Simulation summary

compound  case  theory  remark  result
Sn adatom on a free-standing 1H-WS₂ monolayer containing a single top-layer S vacancy  adatom binding site reached from the lower side  r2SCAN+rVV10  -  Bader charge of Sn 0.70 e; Hirshfeld moment of Sn 0.69 μB; net spin moment 0 μB; shortest Sn-S distance 2.65 Å
silicon (Si)  rhenium in an interstitial position, charge 0, spin 1/2, about D2 symmetry, nucleus: Si with 4 Si at 2.35 to 2.36 Å, 4.5 Å from the atom with the most spin, mean of 4 alike, the higher in isotropic coupling's size of 2 such  DD-PBE0 on HSE06 geometries  sensitive to the k-mesh; the isotropic part lacks core polarization  isotropic ²⁹Si hyperfine coupling a -22.7 MHz; axial ²⁹Si hyperfine coupling b (A∥ = a + 2b) -0.61 MHz
H2O adsorbed on α-cristobalite SiO2(101) with 4.9 NH2 per nm²  coverage 0.61 per nm², intact  rev-vdW-DF2//r2SCAN+rVV10  not checked against measurements; the surface is metastable, as it has a lower form  adsorption energy (negative if bound) -0.50 eV
Al_Nb defect 0.7 Å beneath the Si-terminated (10-12) surface of NbSi₂  -  r2SCAN+rVV10 on rescaled rev-vdW-DF2 geometries  the same calculation in rev-vdW-DF2 missed its lab check on pure metals  substitution energy (Al taken from solid Al, Nb returned to solid Nb) 1.54 eV; segregation energy (from the like site 4.1 Å deep, negative if this site is favored) -1.76 eV
the reaction cyclo[CH(SiI2)CHCHCHCH]* → (Cp)* + SiI2* on Ni/Si-terminated NiSi(111)  -  optB88-vdW//rev-vdW-DF2  not checked against measurements; the surface itself rearranges; a bond is so stretched that an adsorbate may be little more than its pieces  reaction energy (each species adsorbed separately) -0.26 eV
polar orthorhombic (Pca21) ZrO₂ with C on 3.12% of the cation sites  σ = 0, Zr₃₁CO₆₄ SQS (one configuration), monodomain, direction 1 = longest axis, direction 3 = +P defined from the fluorite structure  r2SCAN+rVV10  not checked against measurements  elastic constant C44 80 GPa; elastic constant C55 81 GPa; elastic constant C66 114 GPa
hydroxylated monoclinic HfO₂ (-111) facet with 2.3 terminal OH and 2.3 μ-OH groups per nm²  C atom (in C8H13HfO; bonded to 3 H and O) of the adsorbed product of the step O-H* + Hf(MeCp)2Me(OMe) → O-Hf(MeCp)Me(OMe)* + MeCpH, surface concentration Γ = 0.76 nm⁻²  PBEsol ΔSCF on r2SCAN+rVV10 geometries  not checked against measurements; the product may have lower forms  core-level C 1s binding-energy shift (relative to C bonded to 3 H and O in gaseous Hf(MeCp)2Me(OMe)) -0.45 eV
reaction [Zr(OH)₄(H₂O)₂] + C₁₀H₁₆N₂O₈ ⇌ [Zr(C₁₀H₁₂N₂O₈)(H₂O)₂] + 4 H₂O in aqueous solution  ligand, in any protonation state: ethylenediaminetetraacetate  LC-ωPBE-D3(BJ)/SMD//B3LYP-D4 with no outer waters  not checked against measurements, and ωB97M-V/SMD's mean absolute error on binding constants is 8.1 log units  log10 of the equilibrium constant at 25 °C 37.7
gas-phase reaction SiH2(NEt2)2 → SiH(NEt2) + HNEt2  -  r2SCAN-D4//PBE0-D3(BJ)  not checked against measurements  activation enthalpy at 298 K (one step) 260.8 kJ/mol
gaseous AlCl2(StBu)  -  PBE0-D3(BJ)  -  dipole moment 2.94 D; HOMO energy -7.50 eV; calculated HOMO-LUMO gap 6.48 eV; zero-point energy 334.7 kJ/mol; standard entropy at 298 K 438 J/(mol K); harmonic wavenumber of the strongest infrared band 595 cm-1
amorphous InGaZnO4 of low density (5.53 g/cm³)  In atom (neighbours O at 2.06, 2.14, 2.21 and 2.63 Å; H at 1.69 Å; nearest metal In at 3.17 Å; 1.69 Å from the defect) at an O vacancy holding two H (charge 0; as two H on metals; the missing O was bonded to 1 In, 1 Ga and 1 Zn; nearest metals Zn at 2.6 Å, In at 2.6 Å, Ga at 2.7 Å, Zn at 2.9 Å and Zn at 3.2 Å)  LAK on r2SCAN geometries  such values missed their lab check, which had only other elements; a learned potential made the glass  quadrupole coupling C_Q of ¹¹⁵In -578 MHz; field-gradient asymmetry η 0.21
a single Ru adatom on Cu(100) with a quarter monolayer of C  -  transition-state theory on PBEsol  not checked against measurements; the adatom is metastable, as it's lower once it enters or rearranges the surface; the added element's arrangement is assumed; the prefactor is assumed, and may be tenfold off  rate per path of hopping in the easiest direction (25 °C) 310000 s⁻¹; rate per path of hopping in the easiest direction (100 °C) 1.1e+07 s⁻¹; rate per path of hopping in the easiest direction (250 °C) 7.5e+08 s⁻¹; rate per path of hopping in the easiest direction (400 °C) 8.2e+09 s⁻¹
aqueous conversion of [Ce(C3H3O4)(H2O)7]²⁺ (capped square antiprismatic, doublet, ligand bound by 2 carboxyl O, protonated at carboxyl O) to [Ce(C3H3O4)(H2O)7]²⁺ (square antiprismatic, doublet, ligand bound by 1 carboxyl O, protonated at carboxyl O)  ligand, in any protonation state: malonate  PBE0-D3(BJ)/SMD//B3LYP-D4 with no outer waters  not checked against measurements  standard Gibbs energy change at 25 °C -1.5 kJ/mol
the aqueous conversion of [Zn(NCS)(H2O)5]⁺ (octahedral, singlet, ligand bound by 1 N) to [Zn(NCS)(H2O)4]⁺ (trigonal bipyramidal, singlet, ligand bound by 1 N)  balanced by liquid water; ligand, in any protonation state: thiocyanate  r2SCAN-D4/SMD//B3LYP-D4 with no outer waters  not checked against measurements  standard Gibbs energy change at 25 °C 4.6 kJ/mol
Mg at the Σ11 (332) symmetric tilt grain boundary about [1-10] in bcc Mo  solute concentration at the boundary of 1 atom/0.93 nm²  r2SCAN meta-GGA  not checked against measurements  free-surface segregation energy from a substitutional site in bulk Mo (negative if bound) (solute at its most stable site on either fracture surface) -1.87 eV
interstitial H near the interface of HfO2/SiO2 on Si0.75Ge0.25(001) strained to Si  1.6 Å into the amorphous SiO2 from interface 1, the upper (001) face of Si0.75Ge0.25 against SiO2, bonded to 1 O at charge +1, bonded to 1 Si at charge -1  HSE06 hybrid DFT  one site in one model  net spin moment (charge state -1) 0.00 μB; length of the H atom's shortest bond, to Si (charge state -1) 1.464 Å; intrinsic atomic orbital (IAO) charge of the H atom (charge state -1) -0.18 e
amorphous Si₃N₄ surface with 4.3 NH₂ nm⁻² and 4.3 NH nm⁻²  reaction [C5H7O2]* + Mo(PhEt)2 → [C5H7O2]Mo(PhEt)* + PhEt (Mo(PhEt)2 = bis(ethylbenzene)molybdenum) at a full inhibitor layer of acetylacetone (enol) (bound by Hacac + NH2* → C5H7O2* + NH3; 3.4 per nm²), less one molecule per cell,, surface cell area 1.16 nm²  r2SCAN+rVV10  not checked against measurements; its edge-sharing tetrahedra may be unusually reactive; one patch of a glass that a learned potential made; the slab has a lower form  reaction energy (from the separated reactants to the separated products) 0.37 eV
one S atom filling a single Al vacancy 2.1 Å beneath the Al/Co-terminated (110) facet of CoAl  -  rev-vdW-DF2  -  height of S above the clean surface's top atoms -2.09 Å; displacement of S from the lattice site 0.03 Å; distance from S to the nearest Co 2.18 Å; Bader charge of S -0.66 e; largest displacement of a host atom 0.18 Å
elementary step HCOOH* → CHOH* + O* on CO-covered Ru(0001) with 9.8 preadsorbed CO per nm²  supercell area of 1.02 nm²  RPBE//rev-vdW-DF2  not checked against measurements  reaction energy (each species adsorbed separately) 0.52 eV
process MgO(g) + e⁻ → Mg⁺(g) + O(g) + 2e⁻  -  r2SCAN-D4//ωB97X-D3(BJ)  not checked against measurements  thermochemical threshold energy at 0 K 9.99 eV
AlH(Me-amd)* decomposition to AlH* and Me-amd* over Al/Ni-terminated NiAl(110)  Me-amd: N,N'-dimethylacetamidinate  RPBE//rev-vdW-DF2  the saddle has no imaginary mode on a rigid slab  activation barrier from the adsorbed reactant 2.33 eV
α-aluminum oxide  diffusion of interstitial silicon, path: the lowest for long-range travel within one plane, charge 0  r2SCAN meta-GGA  a rival form or path lies close; not checked against measurements  migration barrier at a hydrostatic volume change of -1.5% 2.073 eV; migration barrier at a hydrostatic volume change of +1.5% 2.275 eV; migration barrier at -2% biaxial strain in the (001) plane 2.576 eV; migration barrier at +2% biaxial strain in the (001) plane 1.732 eV; migration barrier at -1% strain under uniaxial stress along [100] in the most favourable orientation 2.152 eV; migration barrier at +1% strain under uniaxial stress along [100] in the most favourable orientation 2.009 eV
gas-phase reaction SiEt(NMe2)3 → Si(NMe2)3 + Et  -  a collision-limit estimate on ωB97M-V//PBE0-D3(BJ)  not checked against measurements  log10 of an upper bound on the high-pressure rate constant in s⁻¹ (200 °C) -20.9; log10 of an upper bound on the high-pressure rate constant in s⁻¹ (300 °C) -13.6; log10 of an upper bound on the high-pressure rate constant in s⁻¹ (400 °C) -8.6
gaseous MnF3  name: manganese trifluoride  B2GP-PLYP-D3(BJ)//ωB97X-D3(BJ)  not checked against measurements; the double hybrid and the other functionals disagree; spin-contaminated; an electronic state is unsure  vertical ionization energy 13.66 eV